| Compound | Symmetry | Case | Functional | Remark | Result |
|---|---|---|---|---|---|
| zinc orthostannate | P4_122 | Pd at the Sn position, each chemical potential set to the energy per atom of the pure element | rev-vdW-DF2 with HSE06 band edges | not checked against measurements | defect formation energy at mid-gap 3.57 eV; most stable charge state with the Fermi level at midgap 0.00 e |
| rutile GeO2 | P42/mnm | Ca on Ge's site, with the pure elements as reservoirs | rev-vdW-DF2 with HSE06 band edges | not checked against measurements | defect formation energy at mid-gap 1.96 eV; most stable charge state with the Fermi level at midgap -2 e |
| Al2 As1 Sb1 | P-4m2 | Mo at the Al position, ordered compound, μ_i set to the pure elements | HSE06 hybrid DFT | a hybrid suits this metal reservoir poorly; not checked against measurements | defect formation energy at mid-gap 2.84 eV; most stable charge state with the Fermi level at midgap 0.00 e; E_form at the VBM (q = +1) 2.33 eV; E_form at the VBM (q = 0) 2.84 eV |
| Mg1 Se2 Zn1 | P-4m2 | Sn at the Se position, ordered compound, μ_i set to the pure elements | r²SCAN+rVV10 with HSE06 band edges | not checked against measurements | defect formation energy at mid-gap 4.55 eV; most stable charge state with the Fermi level at midgap 0.00 e |
| Al1 As4 In3 | P-43m | I at the As position, ordered compound, μ_i set to the pure elements | r²SCAN+rVV10 with HSE06 band edges | not converged with the cell's size; not checked against measurements | defect formation energy at mid-gap 0.65 eV; most stable charge state with the Fermi level at midgap 2 e |
| Al3 In1 P4 | P-43m | Mo at the Al position, ordered compound, μ_i set to the pure elements | r²SCAN with HSE06 band edges | not checked against measurements | defect formation energy at mid-gap 2.77 eV; most stable charge state with the Fermi level at midgap 1 e |
| Al7 N8 Sc1 | Cm | Ba at the Al position, chemically ordered alloy, 2a site, 4 N neighbors, mean bond length 1.91 Å, elemental reservoirs | HSE06 hybrid DFT | a lower state may be missing; not checked against measurements | defect formation energy at mid-gap 5.56 eV; most stable charge state with the Fermi level at midgap -1 e; E_form at the VBM (q = +3) 5.40 eV; E_form at the VBM (q = +2) 5.41 eV; E_form at the VBM (q = +1) 5.94 eV; E_form at the VBM (q = 0) 6.80 eV |
| normal spinel magnesium aluminum oxide | - | Li at the Al position, each chemical potential set to the energy per atom of the pure element | rev-vdW-DF2 with HSE06 band edges | not checked against measurements | defect formation energy at mid-gap 4.35 eV; most stable charge state with the Fermi level at midgap -2 e |